α-cristobalite SiO2(101) with 4.9 single silanols per nm², V atom (in C6H18N3V; bonded to 3 N, and to O of the surface) of the adsorbed product of the step O-H* + V(NMe2)4 → O-V(NMe2)3* + HNMe2, coverage 0.61 per nm² | HSE06 ΔSCF on r2SCAN+rVV10 geometries (remark: not checked against measurements; the product may have lower forms; about the mean of a spin-split line; less sure for a transition metal in a compound) | V 2p3/2 binding energy shift vs. gaseous VOCl₃ (reference V bonded to O and 3 Cl): -4.65 eV